Computed values

* CH3NC(CH2)N on the (101) face of Al/Cu-terminated θ-CuAl2: r²SCAN+rVV10//rev-vdW-DF2 (remark: the same calculation in rev-vdW-DF2 missed its lab check) E_form (ref. CH4(g), NH3(g), H2(g)) 3.10 eV
* SiH3SiH2SiH2 on Co/Si-terminated CoSi(100) with preadsorbed Cp (1.9 nm⁻²), surface cell area 1.56 nm²: r²SCAN+rVV10//rev-vdW-DF2 (remark: the same calculation in rev-vdW-DF2 missed its lab check on clean surfaces; an adsorbate has partly split; the slab's lower magnetic state isn't used) formation energy with SiH4(g) and H2(g) as reference states -3.67 eV
* cyclo[CCCHCHCHCH] adsorbed on Si-terminated tetragonal WSi2(112) precovered with 14.5 Si per nm², 1.24 nm² cell: optB88-vdW//rev-vdW-DF2 (remark: the same calculation in rev-vdW-DF2 missed its lab check on clean surfaces; the surface itself rearranges; an adsorbed state may be short-lived; the search may have missed a lower arrangement of the layer) formation energy with CH4(g) and H2(g) as reference states 5.10 eV, change in adsorbate binding energy from the clean surface (positive = weakened, negative = strengthened) -1.16 eV
* CH2CCHC(CH2)O* on Al-terminated NiAl(100): RPBE//rev-vdW-DF2 (remark: the same calculation in rev-vdW-DF2 missed its lab check) E_form (ref. CH4(g), H2O(g), H2(g)) 4.94 eV
* adsorbed H atom on the Si-terminated (011) surface of IrSi (cell axes b < a < c) carrying 8.9 preadsorbed I per nm², surface cell area 1.57 nm²: optB88-vdW//rev-vdW-DF2 (remark: the same calculation in rev-vdW-DF2 missed its lab check on clean surfaces) formation energy relative to H2(g) -0.39 eV, change in adsorbate binding energy from the clean surface (positive = weakened, negative = strengthened) -0.10 eV
* C* on Mo(321) with 9.0 pre-adsorbed C* per nm², surface cell area 1.11 nm²: r²SCAN+rVV10//rev-vdW-DF2 (remark: the same calculation in rev-vdW-DF2 missed its lab check on clean surfaces; the surface itself rearranges; the search may have missed a lower arrangement of the layer; may include a further rebuilding of the surface) formation energy with CH4(g) and H2(g) as reference states 0.72 eV, change in adsorbate binding energy from the clean surface (positive = weakened, negative = strengthened) -0.37 eV
* C at an interstitial site near the interface between (0001)-oriented 4H-SiC and its Al2O3 overlayer, 3.6 Å into the 4H-SiC from interface 2, the C face, (000-1), of 4H-SiC against Al2O3, bonded to 1 C + 3 Si at charge +2, bonded to 1 C + 3 Si at charge -2, Fermi level at the VBM of 4H-SiC, against graphite: DFT-r2SCAN (remark: one site in one model; not converged with the cell's size; not checked against measurements) formation energy for a defect charge of 0 3.54 eV
* N(CH3)2 on Pt(111): optB88-vdW//rev-vdW-DF2 (remark: the same calculation in rev-vdW-DF2 missed its lab check) E_form (ref. CH4(g), NH3(g), H2(g)) 1.47 eV